DFT results

At the r2SCAN on HSE06 geometries level, Ga on Si's site next to interstitial C in 4H-SiC (P63mc) (4H polytype, charge 0, spin 1/2, on the quasi-cubic site of Si, about Cs symmetry, nucleus: C with 4 Si at 1.86 to 1.90 Å, 3.02 Å from the atom with the most spin, mean of 2 alike) (remark: in a test radical the isotropic part was over 25% off the all-electron value) shows a carbon-13 contact hyperfine coupling of 12.9 MHz and a ¹³C anisotropic hyperfine parameter b (A∥ = a + 2b) of 2.02 MHz. At the r2SCAN on HSE06 geometries level, substitutional germanium neighboring substitutional sulfur (GeC–SC) in diamond (carbon) (charge -1, spin 1/2, about Cs symmetry, nucleus: C with 4 C at 1.51 to 1.55 Å, 5.3 Å from the atom with the most spin, mean of 2 alike) (remark: in a test radical the isotropic part was over 25% off the all-electron value) shows a carbon-13 contact hyperfine coupling of 19.5 MHz and a ¹³C anisotropic hyperfine parameter b (A∥ = a + 2b) of 1.05 MHz.